Calculated properties

When KSc₂F₇ (space group Cmmm) is calculated with diffusion Monte Carlo on cohesion (with LDA's fixed nodes, against r2SCAN), the diffusion Monte Carlo correction to the cohesive energy is -0.02 eV/atom.

We ran diffusion Monte Carlo on cohesion (with LDA's fixed nodes, against r2SCAN+rVV10) on Cs₅AsS₄F₂ (space group Amm2) and found that its diffusion Monte Carlo correction to the cohesive energy is -0.09 eV/atom.

When NaAlSi₂O₆ jadeite is calculated with diffusion Monte Carlo on cohesion (with LDA's fixed nodes, against r2SCAN), the diffusion Monte Carlo correction to the cohesive energy is 0.06 eV/atom.

When LiSi₂N₃ (space group Cmc2₁) is calculated with diffusion Monte Carlo on cohesion (with LDA's fixed nodes, against r2SCAN), the diffusion Monte Carlo correction to the cohesive energy is 0.06 eV/atom.

We ran diffusion Monte Carlo on cohesion (with LDA's fixed nodes, against r2SCAN) on K2Sr(SO4)2 (space group R-3m) and found that its diffusion Monte Carlo correction to the cohesive energy is -0.07 eV/atom.

We ran diffusion Monte Carlo on cohesion (with LDA's fixed nodes, against r2SCAN) on RbSc5Te8 (space group C2/m) and found that its diffusion Monte Carlo correction to the cohesive energy is 0.06 eV/atom.

We ran diffusion Monte Carlo on cohesion (with LDA's fixed nodes, against r2SCAN+rVV10) on SrCa₂Sb₂ (space group P3̄m1) and found that its diffusion Monte Carlo correction to the cohesive energy is -0.33 eV/atom.

When ZrSi2O6 (space group C2/c) is calculated with diffusion Monte Carlo on cohesion (with LDA's fixed nodes, against r2SCAN), the diffusion Monte Carlo correction to the cohesive energy is 0.03 eV/atom.

When Ca(OH)Cl (space group P6₃mc) is calculated with diffusion Monte Carlo on cohesion (with LDA's fixed nodes, against r2SCAN), the diffusion Monte Carlo correction to the cohesive energy is -0.04 eV/atom.

We ran diffusion Monte Carlo on cohesion (with LDA's fixed nodes, against r2SCAN+rVV10) on Ba2H3I (space group P-3m1) and found that its diffusion Monte Carlo correction to the cohesive energy is -0.07 eV/atom.

We ran diffusion Monte Carlo on cohesion (with LDA's fixed nodes, against r2SCAN+rVV10) on Y₂Se₃ (space group Fddd) and found that its diffusion Monte Carlo correction to the cohesive energy is -0.02 eV/atom.

When NaSrPO₄ (space group P6₁) is calculated with diffusion Monte Carlo on cohesion (with LDA's fixed nodes, against r2SCAN), the diffusion Monte Carlo correction to the cohesive energy is 0.01 eV/atom.

We ran diffusion Monte Carlo on cohesion (with LDA's fixed nodes, against r2SCAN) on Li6O(PO4)Br (space group F-43m) and found that its diffusion Monte Carlo correction to the cohesive energy is 0.04 eV/atom.

When SrBe₂N₂ (space group I4/mcm) is calculated with diffusion Monte Carlo on cohesion (with LDA's fixed nodes, against r2SCAN), the diffusion Monte Carlo correction to the cohesive energy is -0.20 eV/atom.

We ran diffusion Monte Carlo on cohesion (with LDA's fixed nodes, against r2SCAN) on SrCa2O3 (space group Immm) and found that its diffusion Monte Carlo correction to the cohesive energy is -0.12 eV/atom.